According to SevenNet-0 (machine-learned potential), Cd2ZnTe3 (space group P-3m1) has an E_f of -0.3 eV/atom.